First-principles data

Calculations on the complex formed by a C-on-Si antisite defect and a Sc atom occupying a Si lattice site in 4H-carborundum in P6<sub>3</sub>mc (4H polytype, charge 0, spin 1/2, on the hexagonal site of Si and the quasi-cubic site of Si, about Cs symmetry) with PBEsol on HSE06 geometries yield a net unpaired spin on all carbon atoms combined of 0.92 electrons, a net unpaired spin on all scandium atoms combined of 0.01 electrons and a net unpaired spin on all silicon atoms combined of 0.07 electrons.